- Ba2ZnTeO6 (Fm-3m): a learned potential, quasi-harmonic to first order, on a structure that the potential relaxed and DFT didn't coefficient of linear thermal expansion parallel to c at room temperature (machine learning force field) 11.1 ×10⁻⁶ K⁻¹